First-principles data

In6P5As [C2], (100) surface, 6.3 Å film
functional: DFT-LDA
ionisation energy: 5.33 eV

TlAsTe2 [R3m], (11-20) surface, 10.4 Å film
functional: HSE03
ionisation energy: 4.83 eV

Rb₂NaRhCl₆(101̄0) slab [P3̄m1, trigonal], 12.0 Å film
functional: HSEsol
ionisation energy: 6.52 eV

GeS2 [Fdd2], (010) surface, 20.7 Å film
functional: PBEsol+D3(BJ)
ionisation energy: 6.20 eV

BiSb₃Te₆(010) slab [P2₁/m, monoclinic], 4.3 Å film
functional: HISS
ionisation energy: 5.62 eV

B₅P₂AsSb₂(100) slab [C2, monoclinic], 15.3 Å film
functional: rVV10
ionisation energy: 4.92 eV

ScAlN2 [P4/nmm], (001) surface, 8.4 Å film
functional: optB88-vdW
ionisation energy: 3.42 eV

2H-BaNiO₃(112̄0) slab, 11.2 Å film
functional: optB88-vdW
ionisation energy: 4.61 eV

Ba₂HgO₂Br₂(010) slab [C2/m, monoclinic], 8.5 Å film
functional: DFT (PBEsol)
ionisation energy: 5.19 eV

ordered Si₀.₅Ge₀.₅(010) slab [Cm, monoclinic], 7.9 Å film, hydrogen-capped
functional: rev-vdW-DF2
ionisation energy: 4.72 eV

AcOH(101̄0) slab [R3̄m, rhombohedral], 3.6 Å film
functional: DFT (PBEsol)
ionisation energy: 4.75 eV

Ga2SeS [R3m], sheet, 3 layers
functional: DFT-LDA
remark: doubtful
ionisation energy: 6.02 eV

Ag₃AsSe₄(100) slab [Pmn2₁, orthorhombic], 8.0 Å film
functional: DFT-LDA
ionisation energy: 5.13 eV

PbCdSn₂Te₄(010) slab [C2/m, monoclinic], 8.8 Å film
functional: r2SCAN meta-GGA
ionisation energy: 4.75 eV

Ba₂HfS₂Se₂(100) slab [I4/mmm, tetragonal], 4.9 Å film
functional: r2SCAN meta-GGA
ionisation energy: 4.92 eV

ordered In₀.₅Al₀.₅Se(001) slab [C2/c, monoclinic], 12.3 Å film
functional: DFT-LDA
ionisation energy: 5.12 eV

Cs₂In₂As₂O(010) slab [C2/m, monoclinic], 6.5 Å film
functional: AM05
ionisation energy: 3.46 eV

YAgSe₂(112̄0) slab [P3̄m1, trigonal], 4.0 Å film
functional: HISS
ionisation energy: 6.27 eV

PbClBr [Pnma], (110) surface, 7.8 Å film
functional: SOGGA
ionisation energy: 6.67 eV

K5AuCl4 [C2/m], (010) surface, 8.9 Å film
functional: DFT (PBEsol)
ionisation energy: 4.96 eV

Lu₂Zr₂O₇(010) slab [C2/m, monoclinic], 9.2 Å film
functional: r2SCAN meta-GGA
ionisation energy: 6.28 eV

In₂Se(0001) slab [P6₃/mmc, hexagonal], 5.6 Å film
functional: r2SCAN+SOC
ionisation energy: 4.86 eV

PbSnTe2 [R3m], (11-20) surface, 4.4 Å film
functional: vdW-DF2
ionisation energy: 5.09 eV

ordered CdSe₀.₅Te₀.₅(110) slab [I4̄2d, tetragonal], 4.4 Å film
functional: r2SCAN meta-GGA
ionisation energy: 5.80 eV